- CdNiF4, (010) film, ~10 Å thick ({110} of the parent tetragonal lattice), outermost F replaced by Br: HSE largest local spin magnetic moment μ_spin 1.798 μ_B
- rhombohedral ordered Ga0.75Al0.25P0.75Sb0.25(11-20) in R3m, 7.9 Å thick layer: r²SCAN+D4 computed minimum direct band gap 1.561 eV
- Mg2NiGa8 in P4/mmm, neutral Mg vacancy, 33-atom cell, from the pure elements: HSE (remark: doubtful: it includes the strain energy of another functional's geometry) formation energy 0.21 eV
- monoclinic W5Ag2(110) in C2/m, 4.4 Å thick layer: HSE density of states within about 0.2 eV of the Fermi energy 0.721 states/eV per atom